Calculated properties

Ba3Cu2Fe2O5Se2 [Fmmm], Zn substituting for Cu, 1 in 4 by r2SCAN+rVV10 (remark: not the ground state) → DOS within ~0.4 eV of E_F 0.178 states/eV per atom, spin polarization around the Fermi energy -75.36 %, total magnetization of the cell 18.83 μ_B, highest spin magnetic moment among all atomic sites 3.775 μ_B
Zr₆RuS [P1̄] by r2SCAN+SOC → DOS within ~0.4 eV of E_F 0.677 states/eV per atom